{"formula": "Ti6CrIr5", "sg": "Cmmm", "xc": "DFT (r2SCAN)", "volume [Å³/atom]": 14.6}
{"formula": "ordered In0.25Ga0.75As0.25Sb0.75", "sg": "Amm2", "xc": "DFT (r2SCAN)", "volume [Å³/atom]": 28.8}
{"formula": "Bi3As5Te6", "sg": "Pm", "xc": "SG4", "volume [Å³/atom]": 27.7}
{"formula": "La2ReO5", "sg": "I4/m", "xc": "CHGNet 0.3.0 (machine-learned potential)", "volume [Å³/atom]": 15.2}
{"formula": "ScPdIn2", "sg": "C2/m", "xc": "DFT-PBEsol", "remark": "doubtful: it relaxed to a cell whose proportions differ from the given one's by over 8%", "volume [Å³/atom]": 19.7}
{"formula": "KSnH", "sg": "Ama2", "xc": "DFT-PBEsol", "volume [Å³/atom]": 26.6}
{"formula": "Sc3SiSe2", "sg": "C2/c", "xc": "DFT (r2SCAN)", "volume [Å³/atom]": 20.5}
{"formula": "ordered LaCo2Si0.5Ge0.5N", "sg": "Amm2", "xc": "HSEsol", "remark": "doubtful", "volume [Å³/atom]": 14.4}
{"formula": "ScAl2N3", "sg": "Cm", "xc": "PET-OMAD-S (machine-learned potential)", "volume [Å³/atom]": 11.6}
{"formula": "SnZnO2", "sg": "Pm", "xc": "DFT (r2SCAN)", "volume [Å³/atom]": 14.9}
{"formula": "CaRh2GaGe", "sg": "I4mm", "xc": "DFT (r2SCAN)", "volume [Å³/atom]": 18.0}
{"formula": "FrZnAs", "sg": "P-6m2", "xc": "DFT (r2SCAN)", "volume [Å³/atom]": 31.7}